Computed values

compound & system & functional & remark & result \\
\hline
F-terminated m-ZrO₂(1̄11) (18.0 F nm⁻²) & ligand transfer F* + GeCl4 → Cl* + GeFCl3, which hands Cl to a top Zr atom (originally bonded to 5 F and 3 O), lateral cell area of 1.33 nm² & transition-state theory on r2SCAN+rVV10 & this method missed its lab check on barriers; a higher saddle may lie on the way; the products lie above the transition state; the starting site has a lower form; the surface is metastable, as it has a lower form & log10 of the rate of crossing the barrier in s⁻¹ (from the gas at 1 Torr, per free site, 150 °C) -4.7; log10 of the rate of crossing the barrier in s⁻¹ (from the gas at 1 Torr, per free site, 250 °C) -3.7; log10 of the rate of crossing the barrier in s⁻¹ (from the gas at 1 Torr, per free site, 350 °C) -3.0; log10 of the rate constant of crossing the barrier in s⁻¹ (from the adsorbed state, 150 °C) 1.4; log10 of the rate constant of crossing the barrier in s⁻¹ (from the adsorbed state, 250 °C) 3.3; log10 of the rate constant of crossing the barrier in s⁻¹ (from the adsorbed state, 350 °C) 4.6 \\
HfF₄ on dried a-SiO₂, free OH density 1.4 × 10¹⁴ cm⁻², with strained, exposed Si & undissociated, 0.69 molecules/nm² & r2SCAN+rVV10 & this method missed its lab check; partly dissociated, with a bond stretched by over 18%; one small patch, and a learned potential made the glass; the surface is metastable, as it has a lower form; at best metastable, as a reacted form is lower in r2SCAN+rVV10 & adsorption energy (negative if bound) -2.63 eV \\